crystal & case & functional & remark & O 1s binding energy shift without final-state effects, relative to the O average in the defect-free film [eV] & change in the atom's initial-state O 1s binding energy on introducing the defect [eV] \\
\hline
non-crystalline InGaZnO4 formed by cooling at 270 kelvin per picosecond & O atom (bonded to 1 In and 2 Ga; 3.38 Å from the defect) at an O vacancy (charge +2; the missing O was bonded to 3 In and 1 Ga; nearest metals In at 2.2 Å, In at 2.3 Å, Ga at 2.3 Å, In at 2.7 Å and In at 3.4 Å) & DFT (r2SCAN) & not checked against measurements; a learned potential made the glass; the structure isn't a minimum in HSE06; without the cell's charged background, about 0.2 eV higher per unit of positive charge; with the core hole its sign may differ & 0.45 & 0.11 \\